Calculated properties

tetragonal lithium beryllium phosphide (LiBeP) [P4/nmm, No. 129], element: P
functional: GGA-PBEsol
site-averaged ³¹P magnetic shielding σ_iso: 727 ppm
site-to-site spread in the nuclear shielding of phosphorus-31: 0 ppm

tetragonal lithium beryllium phosphide (Li2Be5P4) [P-42m, No. 111], element: P
functional: r²SCAN-L
site-averaged ³¹P magnetic shielding σ_iso: 766 ppm
site-to-site spread in the nuclear shielding of phosphorus-31: 0 ppm